DFT results

formula  case  theory  remark  base-10 logarithm of the TiN(100)-to-SiO2 uptake rate ratio at 150 °C
bare TiN(100) versus amorphous SiO2 with 4.1 OH per nm²  initial uptake of (1-ethyl-1,4-cyclohexadiene)(ethylbenzene)ruthenium after the inhibitor aniline (100 Pa; a full layer wherever it stays), precursor at 10 Pa  transition-state theory on optB88-vdW//r2SCAN+rVV10 (no better than guessing on published processes)  r2SCAN+rVV10 missed its lab check on sticking probabilities; first steps on ideal surfaces, not a film's selectivity; one patch of a glass that a learned potential made; the reference surface relaxed to a lower form; the slab has a lower form; this approach missed its lab check on selectivity; uptake on SiO2 is rough; uptake on TiN(100) is rough  -68.1